Simulation summary

compound, space group, system, method, remark, result, measured
CdZn(OH)4, Cc, -, r2SCAN+D4, -, atomic volume 8.9 Å3/atom, -
AgAu, Pmma, -, DFT (r2SCAN), -, G-modulus 31 GPa; Young's modulus E 86 GPa, -
ordered Cd₀.₅Zn₀.₅S, I4̄2d, -, r2SCAN+rVV10, -, mass per unit volume 4.57 g/cm³; decomposition energy (negative if stable) 7 meV/atom; E_coh per atom 3.16 eV/atom, -
TiO2, I4/m, -, DFT (PBE), -, E_f -3.02 eV/atom, TiO2 (phase not stated): formation enthalpy = -945.4 kJ/mol
F₅O₂Ti₃, Immm, "double counting: following, kelvin: 600", PBEsol+DMFT at 600 K, -, share of the density of states projected onto magnetic ions at the poorer gap edge in dynamical mean-field theory (0 if there is no gap or a wide band sets it) 0.0 %, -
LiBO₂ (lithium metaborate), Pna2₁, -, DFT (r2SCAN), -, G-modulus 123.3 GPa; Young's modulus E 298 GPa, -
ClI₃Se, I4̄3m, -, r2SCAN+D4, -, mass per unit volume 4.54 g/cm³; decomposition energy (negative if stable) 83 meV/atom, -
Ba₂NiO₆Ta, R3̄m, -, DFT (r2SCAN), the magnetic order is undecided, largest atomic magnetic moment 1.69 μ_B; magnetisation μ_0M 0.00 T; energy advantage of parallel spin alignment over the best alternative arrangement 0.0 meV per magnetic atom, -